First-principles data

Cd₄SeS₃ (Pmn2₁), free holes
functional: HSE06 + SOC
peak thermoelectric power factor per relaxation time at 300 K for a thermopower magnitude of 100 μV/K or more: 6.8 ×10¹⁰ W/(m K² s)

PrRh3C (Pm-3m), electrons
functional: hybrid DFT (HSE06)
maximum power factor per unit relaxation time (PF/τ) at 300 K: 0.49 ×10¹⁰ W/(m K² s)
maximum power factor per unit relaxation time (PF/τ) at 600 K: 1.9 ×10¹⁰ W/(m K² s)
maximum power factor per unit relaxation time (PF/τ) at 900 K: 3.5 ×10¹⁰ W/(m K² s)